Calculated properties

Ba3LaO4 [I4/mmm] by DFT (r2SCAN) → density of states within about 0.2 eV of the Fermi energy 0.234 states/eV per atom
BaCoGe [P4/nmm], (100) slab, 14.0 Å film by DFT-PBEsol → vacuum work function 2.64 eV
IrRhTi2 [Cmcm], (001) slab, 8.5 Å film by DFT (r2SCAN) → mean nearest-neighbor separation 2.540 Å, vertical distance between the film's topmost and bottommost nuclei 6.513 Å, shortest interatomic distance d_min 2.466 Å
SbSe2, atomically thin sheet by mBEEF → electron affinity 4.07 eV
Pt3W [P6_3/mmc], substitutional Mo impurity at the W site (Mo_W), 1 in 6 by HISS → density of states within about 0.4 eV of the Fermi energy 0.417 states/eV per atom
BeRu8Sn15 [Imm2] by DFT (r2SCAN) → density of states within about 0.4 eV of the Fermi energy 0.592 states/eV per atom
Al6As2PSb3 [Cm] by MACE-MPA-0 (machine-learned potential) → K_0 64 GPa
AgGe3Sr [I4mm], (100) slab, 6.8 Å film by DFT-PBEsol → specific surface energy 0.68 J/m²
ZrPt6Zn5 [Cmmm], (010) surface, 6.0 Å film by HISS → density of states within about 0.2 eV of the Fermi energy 0.444 states/eV per atom
CoPtW [Imm2] by r2SCAN-L (remark: doubtful: it includes the strain energy of another functional's geometry) → E_f -0.07 eV/atom
Co2Sc3Zn3 [P-62m], neutral Zn vacancy (V_Zn), 24-atom cell by DFT-PBEsol → density of states within about 0.4 eV of the Fermi energy 0.762 states/eV per atom
MgN2V [R-3m], (10-10) slab, 6.7 Å film by HISS → maximum atom-resolved spin moment 1.437 μ_B